{"formula": "GeSi2N4", "sg": "Cc", "case": "V substituting for Si (site 1 of 2), 1 in 8", "xc": "DFT (LDA)", "total spin moment m_s of the cell [μB]": 1, "maximum local spin moment [μB]": 0.678}
{"formula": "Sc3GaAl2N6", "sg": "P1", "case": "Hg substituting for Al (site 1 of 2), 1 in 4", "xc": "DFT (LDA)", "remark": "doubtful: the moment doesn't fit the electron count, so bands are partly filled on this k-mesh", "total spin moment m_s of the cell [μB]": 0.875, "maximum local spin moment [μB]": 0.344}
{"formula": "gamma-tin nitride", "case": "neutral vacancy on the Sn sublattice (6-fold site), calculated in a cell of 28 atoms", "xc": "PBE+D3", "total spin moment m_s of the cell [μB]": 4, "maximum local spin moment [μB]": 0.215}
{"formula": "Na3SbSe3", "sg": "P2_13", "case": "neutral vacancy on the Sb sublattice, calculated in a cell of 28 atoms", "xc": "DFT (LDA)", "total spin moment m_s of the cell [μB]": 0.969, "maximum local spin moment [μB]": 0.281}
{"formula": "Sc3GaO6", "sg": "R-3", "case": "neutral vacancy on the Sc sublattice (site 1 of 2), calculated in a cell of 40 atoms", "xc": "DFT (r2SCAN)", "total spin moment m_s of the cell [μB]": 3, "maximum local spin moment [μB]": 0.314}
{"formula": "ordered Sc0.5In0.5N", "sg": "R-3m", "case": "Ge incorporated on the N sublattice, substituted fraction x = 1/14", "xc": "PW91", "remark": "doubtful", "total spin moment m_s of the cell [μB]": 0.478, "maximum local spin moment [μB]": 0.137}
{"formula": "ordered Mg0.5Cd0.5S", "sg": "R3m", "case": "As incorporated on the S sublattice (next to 1 Cd and 3 Mg), substituted fraction x = 1/14", "xc": "SCAN", "total spin moment m_s of the cell [μB]": 1, "maximum local spin moment [μB]": 0.290}
{"formula": "ordered Ni3Ge0.5Si0.5", "sg": "P4/mmm", "case": "neutral vacancy on the Ge sublattice, calculated in a cell of 32 atoms", "xc": "DFT (PBE)", "total spin moment m_s of the cell [μB]": 3.501, "maximum local spin moment [μB]": 0.179}
{"formula": "orthorhombic strontium hafnate", "sg": "Pnma", "case": "neutral vacancy on the Hf sublattice, calculated in a cell of 40 atoms", "xc": "r2SCAN+D3(BJ)", "total spin moment m_s of the cell [μB]": 4, "maximum local spin moment [μB]": 0.678}
{"formula": "BiSbTe3", "case": "Si incorporated on the Bi sublattice in a sheet, 25% Si doping", "xc": "DFT (PBEsol)", "remark": "doubtful: the moment doesn't fit the electron count, so bands are partly filled on this k-mesh", "total spin moment m_s of the cell [μB]": 0.761, "maximum local spin moment [μB]": 0.095}
{"formula": "TiSnS4", "sg": "P-3m1", "case": "In incorporated on the Ti sublattice, substituted fraction x = 1/4", "xc": "PBE+D3(BJ)", "remark": "doubtful", "total spin moment m_s of the cell [μB]": 0.120, "maximum local spin moment [μB]": 0.012}
{"formula": "ordered Cd0.5Zn0.5S0.75Se0.25", "sg": "P3m1", "case": "Li incorporated on the Cd sublattice (next to 1 S and 3 Se), substituted fraction x = 1/8", "xc": "BLYP", "remark": "doubtful: the moment doesn't fit the electron count, so bands are partly filled on this k-mesh", "total spin moment m_s of the cell [μB]": 0.560, "maximum local spin moment [μB]": 0.077}
{"formula": "ordered In0.5Al0.5P0.5Sb0.5", "sg": "R3m", "case": "neutral vacancy on the In sublattice, calculated in a cell of 28 atoms", "xc": "DFT (r2SCAN)", "remark": "doubtful: the moment doesn't fit the electron count, so bands are partly filled on this k-mesh", "total spin moment m_s of the cell [μB]": 1.75, "maximum local spin moment [μB]": 0.269}
{"formula": "SnSiO4", "sg": "P-421m", "case": "N substituting for O (4-fold site), 12.5% N", "xc": "PBEsol+D3", "total spin moment m_s of the cell [μB]": 1, "maximum local spin moment [μB]": 0.803}
{"formula": "ZnSrPF", "sg": "P4/nmm", "case": "Ge incorporated on the P sublattice, substituted fraction x = 1/8", "xc": "mBJ", "remark": "doubtful", "total spin moment m_s of the cell [μB]": 0.333, "maximum local spin moment [μB]": 0.090}
{"formula": "lithium cobalt phosphate", "sg": "I-4", "case": "neutral native P interstitial, calculated in a cell of 35 atoms", "xc": "DFT (PBEsol)", "total spin moment m_s of the cell [μB]": 14, "maximum local spin moment [μB]": 2.541}